[optB88-vdW//rev-vdW-DF2] the reaction Cu(iPr-amd)* + H* → Cu* + HiPr-amd* on Cu(111), HiPr-amd: N,N'-diisopropylacetamidine, iPr-amd: N,N'-diisopropylacetamidinate (remark: the same calculation in rev-vdW-DF2 missed its lab check; the saddle is only one stage's, and another may be higher; DFT didn't follow the whole path): barrier height from the separately adsorbed reactants = 0.81 eV
[transition-state theory on ωB97M-V//r²SCAN+rVV10] amorphous Si₃N₄ with 4.3×10¹⁴ cm⁻² NH₂ and 4.3×10¹⁴ cm⁻² NH, reaction Mo(CO)6 → MoC6O6(NH2)* (in which the surface's Si-N bond parts, with what it took from the surface in brackets) at a full inhibitor layer of benzenethiol (bound by PhSH + NH2* → C6H5S* + NH3; 3.4 per nm²), 1.16 nm² slab cell, gas phase at 10 Pa (remark: not checked against measurements; its edge-sharing tetrahedra may be unusually reactive; one patch of a glass that a learned potential made; the slab has a lower form; with estimated vibrations): log10 of the rate constant from the adsorbed state in s⁻¹ at 250 °C = -18.6